Ti (P6₃/mmc, hexagonal), chlorine interstitial migration; r2SCAN (remark: not checked against measurements); activation energy for migration in the (001) plane neglecting zero-point energy 1.25 eV; Em in the (001) plane (incl. ZPE) 1.23 eV